Calculated properties

atom of chlorine in place of silicon at the coincidence boundary between (0001)-oriented ruthenium and the Si-terminated (111) face of CoSi₂, substituting on the most compressed Si site, solute coverage 1 atom/0.86 nm², coincidence of 7:13 surface cells, twist angle 5.2°, in-plane strain in Ru of 2% and 2% by r²SCAN (remark: not checked against measurements; an idealized interface, with no sites tried inside the Ru) -> E_seg relative to a substitutional site in bulk CoSi₂ (negative if bound) 0.30 eV
Zn substituting for Co at the coincidence interface of Si-terminated CoSi2(111) with Ta-terminated WC-type TaN(0001), one solute atom per 0.86 nm², matched at 7:12 surface cells, rotated by 10.9°, TaN strained by -2.2% and -2.2% by GGA-PBEsol (remark: not checked against measurements; an idealized interface, with no sites tried inside the TaN) -> segregation energy at the most stable site, relative to a substitutional site in bulk CoSi₂ (negative = favorable segregation) -0.41 eV